Computed values

DFT-r2SCAN predicts that hexagonal zinc telluride (ZnTe) (P6<sub>3</sub>mc) (started as P63mc (form 2)) has a total energy with respect to the P63mc structure (form 1) of 0.510 meV atom⁻¹.